DFT results

With PBE, we obtain for a 2D sheet of MoW2S5Te in Cm (number of layers: 2) (remark: doubtful) an electron effective mass m* of 0.48 m_0.
Calculations on In5AlAs6 in Pmm2 with r²SCAN yield an electron effective mass m* of 0.03 m_0.
Calculations on SnPbSSe in R3m with r²SCAN (remark: doubtful: the gap is so narrow that the bands may be inverted) yield an electron effective mass m* of 0.15 m_0.
With PBE+D3(BJ), we obtain for a sheet of CdCl2 in R-3m (3 layers) an electron effective mass m* of 0.39 m_0.
With r²SCAN, we obtain for Mg3ZnCd2Te6 in P31m an electron effective mass m* of 0.14 m_0.
Calculations on Zr2LuLaO7 in Imma with PBE yield an electron effective mass m* of 0.67 m_0.
Calculations on ordered In0.5Ga0.5S0.5Se0.5 in R3m with r2SCAN+rVV10 yield an electron effective mass m* of 0.15 m_0.
Calculations on InGa3Se2S2 in P3m1 with PBE+D3(BJ) yield an electron effective mass m* of 0.14 m_0.
With r2SCAN+D3(BJ), we obtain for a 2D sheet of ordered Hf0.5Zr0.5Se2 in P2/c (1 monolayer) (remark: doubtful) an electron effective mass m* of 0.38 m_0.
With LDA, we obtain for TiMnI6 in R3 (remark: doubtful: the gap is so narrow that the bands may be inverted) an electron effective mass m* of 0.74 m_0.
Calculations on Rb2CaSnCl5Br in Amm2 with LDA yield an electron effective mass m* of 0.58 m_0.
Calculations on WSSe in R3m with r²SCAN yield an electron effective mass m* of 0.49 m_0.